Simulation summary

| crystal | space group | system | functional | remark | result |
|---|---|---|---|---|---|
| Ir₃Fe₃Ni | Cmcm, No. 63 | - | PBEsol+DMFT | not the ground state | largest screened d-shell local moment in the paramagnetic phase 1.904 μB; largest instantaneous d-shell magnetic moment 2.388 μB |
| Cr₃Fe₃GeAs₂ (101̄0) | P6̄2m, No. 189 | 10.2 Å film | PBEsol+DMFT | - | largest screened d-shell local moment in the paramagnetic phase 3.733 μB; largest instantaneous d-shell magnetic moment 3.926 μB |
| CoNi₂Sn₄ | R3̄m, No. 166 | nickel-site iron (Fe_Ni), 1 in 8 | PBEsol+DMFT | - | largest screened d-shell local moment in the paramagnetic phase 1.144 μB; largest instantaneous d-shell magnetic moment 2.005 μB |
| Y₂CoSi₂ | C2/m, No. 12 | - | PBEsol+DMFT | - | largest screened d-shell local moment in the paramagnetic phase 0.274 μB; largest instantaneous d-shell magnetic moment 1.434 μB; quasiparticle mass renormalisation 1.200 |
| Hf₂ZrTi₅N₈ | R3m, No. 160 | titanium-site chromium (Cr_Ti) (site 4 of 5), 20% Cr | PBEsol+DMFT | - | largest screened d-shell local moment in the paramagnetic phase 1.788 μB; largest instantaneous d-shell magnetic moment 2.370 μB |
| TiHf₂C₂N | P3m1, No. 156 | - | PBEsol+DMFT | - | largest screened d-shell local moment in the paramagnetic phase 0.054 μB; largest instantaneous d-shell magnetic moment 1.470 μB |
| CoPt₃Cu₄ | P1̄, No. 2 | - | PBEsol+DMFT | - | largest screened d-shell local moment in the paramagnetic phase 1.543 μB; largest instantaneous d-shell magnetic moment 1.843 μB; quasiparticle mass renormalisation 3.494 |
| Ru₃Co (101̄0) | P6₃/mmc, No. 194 | 4.6 Å film | PBEsol+DMFT | - | largest screened d-shell local moment in the paramagnetic phase 0.546 μB; largest instantaneous d-shell magnetic moment 1.624 μB; quasiparticle mass renormalisation 1.477 |
| L12 MnNi₃ (311) | - | 4.2 Å film | PBEsol+DMFT | - | largest screened d-shell local moment in the paramagnetic phase 3.886 μB; largest instantaneous d-shell magnetic moment 3.975 μB |
| Mn₂RhGa | F4̄3m, No. 216 | - | PBEsol+DMFT | not the ground state | largest screened d-shell local moment in the paramagnetic phase 3.469 μB; largest instantaneous d-shell magnetic moment 3.655 μB |
| infinite-layer SrCuO2 | P4/mmm | - | PBEsol+DMFT | - | largest screened d-shell local moment in the paramagnetic phase 0.163 μB; largest instantaneous d-shell magnetic moment 0.749 μB |
| AlN | F-43m | Co substituting for Al, 6.25% Co | PBEsol+DMFT | - | largest screened d-shell local moment in the paramagnetic phase 3.585 μB; largest instantaneous d-shell magnetic moment 3.638 μB |
| L12 Fe₃Ga | - | iron-site beryllium (Be_Fe), 16.7% Be | PBEsol+DMFT | - | largest screened d-shell local moment in the paramagnetic phase 1.665 μB; largest instantaneous d-shell magnetic moment 2.238 μB |
| CoNi₃ | P6̄m2, No. 187 | - | PBEsol+DMFT | - | largest screened d-shell local moment in the paramagnetic phase 1.010 μB; largest instantaneous d-shell magnetic moment 1.683 μB |
| ScZrRuCo (110) | P4mm, No. 99 | 4.5 Å film | PBEsol+DMFT | - | largest screened d-shell local moment in the paramagnetic phase 0.267 μB; largest instantaneous d-shell magnetic moment 1.470 μB; quasiparticle mass renormalisation 1.203 |
| titanium orthosilicate | F4̄3m, No. 216 | titanium-site hafnium (Hf_Ti), 25% Hf | PBEsol+DMFT | - | largest screened d-shell local moment in the paramagnetic phase 0.021 μB; largest instantaneous d-shell magnetic moment 1.203 μB |